Computed values

When Ta-for-Mo substitution in a freestanding 2H-phase MoTe2 monolayer is calculated with rev-vdW-DF2 (remark: not checked against measurements), the E_f(q=0), references bcc Ta and bcc Mo is -0.07 eV.